* CsKMnFe4O9 (Cmcm, orthorhombic): r2SCANh largest atomic magnetic moment 3.96 μ_B, magnetization 0.00 T, FM stabilisation energy against the most favourable competing order -204 meV per magnetic atom
* hafnium tin nitride Hf2SnN4 (Fd-3m, cubic): r2SCAN+rVV10 atomic volume 13.2 Å^3/atom
* lithium manganese fluoride Li2MnF5 (C2/c, monoclinic): r2SCAN+rVV10 bulk modulus B 60 GPa
* AuThNTe (P4/nmm, tetragonal): r²SCAN atomic volume 22.0 Å^3/atom